Calculated properties

At the r²SCAN level, niobium at the (11-23)[1-100] symmetric tilt grain boundary in hcp ruthenium (solute swapped for a Ru atom 2.0 Å from the plane of the boundary, one per 0.83 nm² of boundary area) (remark: this method missed its lab check) shows an energy of the segregated solute minus that of the solute on a substitutional site in bulk Ru of -0.18 eV.